First-principles data

When a neutral O_{i} center in orthorhombic Mg2Rh (space group Cmcm) (36-atom simulation cell) is calculated with MS-PBEl, the near-Fermi-level density of states (DOS, window half-width ≈ 0.4 eV) is 0.300 states/eV per atom.

We ran DFT-PBEsol on an ultrathin sheet of monoclinic ZrPt4S5Se5 (space group Cm) (1 ML) (remark: doubtful) and found that its ionization energy is 5.64 eV.

We ran r²SCAN+D3(BJ) on an ultrathin sheet of orthorhombic WSSe (space group Pnnm) (1 ML) and found that its electron effective mass is 0.31 m₀.

We ran HSEsol on hexagonal ScAuSn(10-10) surface (space group P63mc) (7.8 Å thin film) and found that its calculated electronic band gap is 0.00 eV.

When a neutral V_{Si} center (site 3 of 3) in tetragonal Ca2Pt3NiSi4 (space group P-4m2) (30-atom simulation cell) is calculated with DFT-r2SCAN, the near-Fermi-level density of states (DOS, window half-width ≈ 0.4 eV) is 0.432 states/eV per atom.

We ran LAK on SnGeTa2O6 (space group C2) (remark: doubtful: it includes the strain energy of another functional's geometry) and found that its SnTaO3–GeTaO3 mixing energy (C2 endmembers as reference) is -7.640 meV per atom.

We ran SevenNet-l3i5 (machine-learned potential) on Ca substituting for Co in Co (space group Fm-3m) (1 in 27) and found that its energy of substitution is 1.83 eV.

We ran DFT (LDA) on a Cd_{Hg} center in tetragonal AgCuHgGeSe4 (space group I-4) (substitution level 1/4) (remark: doubtful: it includes the strain energy of another functional's geometry) and found that its energy of substitution is -0.61 eV.

When a neutral N_{C} center in trigonal CoAg3C6N6 (space group P-31m) (32-atom simulation cell) is calculated with DFT (LDA), the total magnetic moment per cell is 1 Bohr magnetons and the maximum spin magnetic moment on a single atom is 0.656 Bohr magnetons.

When a neutral V_{Ba} center in monoclinic BaAgI3 (space group C2/m) (relative to the pure elements, supercell of 30 atoms) is calculated with SOGGA (remark: doubtful: it includes the strain energy of another functional's geometry), the E_f is 6.48 eV.

When monoclinic Pd5Se (space group C2/m) is calculated with r²SCAN+SOC, the cell volume per atom is 15.4 Å³/atom.

When a Se_{O} center (2-fold site) in trigonal ordered Rb1.5Na0.5WO4 (space group P-3m1) (substitution level 1/24) is calculated with DFT-HSE06, the calculated largest energy gap near the Fermi level is 4.881 eV and the calculated energy of the lowest unoccupied state relative to the highest occupied state is 4.881 eV.

When a neutral Ca vacancy in CaY6Se8 (space group Fm-3m) (60-atom cell, from the pure elements) is calculated with DFT-r2SCAN (remark: doubtful), the E_f is 2.05 eV.

We ran DFT-PBEsol on a (110)-cut slab of CrIr4 (approximately 8 Å thick, {210} in cubic notation, with gold replacing the outermost iridium) and found that its calculated electronic band gap is 0.00 eV.

We ran WC on a neutral V_{N} center (site 3 of 4) in monoclinic Mg3GeSi4N8 (space group C2) (relative to the pure elements, supercell of 32 atoms) (remark: doubtful: it includes the strain energy of another functional's geometry) and found that its E_f is 4.30 eV.

When tetragonal SrNi4In2 (space group I4/mcm) is calculated with SevenNet-0 (machine-learned potential), the cell volume per atom is 17.6 Å³/atom.

We ran DFT-PBEsol on boron at the zinc position in LiNbO3-type zinc tin trioxide (1 out of 8) and found that its energy of substitution is -0.17 eV.

We ran DFT-HSE06 on Ir3Co (space group Imm2) and found that its net spin moment is 0.73 μ_B/atom.

When a Ga_{Si} center (site 1 of 2) in monoclinic MgZnSiO4 (space group Cm) (substitution level 1/4) is calculated with DFT-r2SCAN, the total magnetic moment per cell is 1 Bohr magnetons and the maximum spin magnetic moment on a single atom is 0.653 Bohr magnetons.

We ran DFT-PBEsol on a (110) slab of cubic LiMgN (lithium magnesium nitride) (space group F-43m) (3.5 Å thin film) and found that its specific surface energy is 1.20 J m⁻².

We ran DFT-r2SCAN on an In_{Al} center in hexagonal Sc2AlN (space group P63/mmc) (substitution level 1/8) and found that its a is 3.213 Å, its lattice parameter c is 14.53 Å, its ⟨d⟩ from the doped site to its 12 NNs is 3.140 Å and its per-atom volume change ΔV/V_0 is 0.776 %.

When Ba4AlInSn2As2 (space group Pm) is calculated with DFT-PBEsol, the formation enthalpy is -0.73 eV atom⁻¹.

When a (110) slab of tetragonal CaC4O4 (calcium squarate) (space group I41/amd) (9.7 Å thin film) is calculated with DFT-PBEsol, the E_vac − E_CBM is 3.60 eV.

We ran DFT-r2SCAN on tetragonal Ti2PdZn(100) surface (space group I4/mmm) (7.7 Å thin film) and found that its specific surface energy is 1.75 J m⁻².

We ran DFT-r2SCAN on monoclinic SrSnS2 (space group P21/m) (remark: without LO-TO splitting) and found that its maximum zone-center phonon frequency (no LO-TO splitting) is 251 cm⁻¹.

We ran r²SCAN+SOC on orthorhombic WPt3(100) surface (space group Pmmn) (9.1 Å thin film) and found that its specific surface energy is 2.05 J m⁻².

We ran DFT-r2SCAN on trigonal RhNi2Te6(10-10) surface (space group P-31m) (17.5 Å thin film) and found that its specific surface energy is 0.65 J m⁻².

We ran DFT-HSE06 on rutile vanadium dioxide(110) surface (6.4 Å thin film) and found that its ionization energy is 7.12 eV.

We ran DFT-PBEsol on a W_{Hf} center in monoclinic HfTi5N5 (space group C2/m) (substitution level 1/4) and found that its energy of substitution is 3.09 eV.

When orthorhombic Ba4GaO(110) surface (space group Pmn21) (12.4 Å thin film) is calculated with DFT-PBEsol, the vacuum work function is 2.41 eV.

We ran DFT-r2SCAN on a (110)-cut slab of Ta5Mo4Co (t ≈ 9 Å, outermost Co atoms replaced with Ru) and found that its near-Fermi-level density of states (DOS, window half-width ≈ 0.2 eV) is 0.673 states/eV per atom, its spin polarisation near the Fermi level is -3.49 % and its maximum spin magnetic moment on a single atom is 1.572 Bohr magnetons.

When a Ca_{Ag} center in tetragonal AgGa3As2Se2 (space group P-4m2) (substitution level 1/4) is calculated with DFT-PBEsol, the energy of substitution is -2.42 eV.